First-principles data

At the DD-r2SCANH with spin-orbit coupling level, CdI2-type GeI₂ in No. 164 shows an Eg^dir − Eg (DD-r2SCANH) of 0.00 eV.

According to DD-r2SCANH with spin-orbit coupling, Rb₃TlCu₂Nb₂O₂Te₆ in No. 4 has an Eg^dir − Eg (DD-r2SCANH) of 0.04 eV.

At the DD-r2SCANH with spin-orbit coupling level, CsAlW₂O₈ in No. 166 shows an Eg^dir − Eg (DD-r2SCANH) of 0.00 eV.

At the DD-r2SCANH with spin-orbit coupling level, CuAlSe₂ in No. 26 shows an Eg^dir − Eg (DD-r2SCANH) of 0.00 eV.